According to r²SCAN, Ba2AuP (R-3m) has a calculated widest band gap in the vicinity of the Fermi level of 0.866 eV and a calculated E_gap (HOMO-LUMO) of 0.866 eV.
At the MACE-MPA-0 (machine-learned potential) level, PtAl2In2Ga (P-4m2) shows an arithmetic mean of the Voigt and Reuss shear moduli of 21.32 GPa, an aggregate Young's modulus Y (VRH) of 58.00 GPa, an enthalpy of mixing ΔH_mix from the P4/mmm end members PtAl4Ga and PtIn4Ga of 75.25 meV per atom, an isotropic Poisson ratio (VRH) of 0.360, a polycrystalline longitudinal sound velocity of 3.666 km/s and an aggregate shear-wave velocity V_S of 1.712 km/s.
According to HSE12s, a (110) slab of Sr3Au4Cu2 (C2/m) (8.3 Å thick film) has a work function Φ of 2.95 eV.
At the r2SCAN+rVV10 level, a neutral N interstitial in Mg14SiSb (P-6m2) (32-atom cell, from the pure elements) (remark: doubtful: it includes the strain energy of another functional's geometry) shows a defect formation enthalpy ΔH_f of -1.98 eV.
At the GGA-PBEsol level, a two-dimensional structure of ordered GeSe0.375S0.125Te0.5 shows a nearest-neighbor distance averaged over all atoms of 2.560 angstrom, a vertical distance between the top and bottom atoms of 2.887 angstrom, a unit cell dimension a of 8.363 angstrom, a unit cell dimension b of 16.13 angstrom, a mean nearest-neighbour (NN) distance of selenium for a coordination number of 3 of 2.626 angstrom and a mean nearest-neighbour (NN) distance of sulfur for a coordination number of 3 of 2.470 angstrom.
According to r²SCAN, In_{Mn} (6-fold site) in Mn2HfSnO6 (R3) (sublattice concentration 1/8) (remark: doubtful: the moment doesn't fit the electron count, so bands are partly filled on this k-mesh) has a total magnetization of the cell of 4.519 μB and a largest single-site spin moment (m_max) of 4.302 μB.
According to rev-vdW-DF2, a neutral S vacancy (next to 2 Ta and 1 Zr) in a sheet of Zr2TaS6 (27-atom cell) (remark: doubtful) has an average DOS within approximately ±0.4 eV of the Fermi level of 0.354 states/eV per atom.
At the BEEF-vdW level, Zr4C2AsSe (P-6m2) shows an average DOS within approximately ±0.4 eV of the Fermi level of 0.404 states/eV per atom.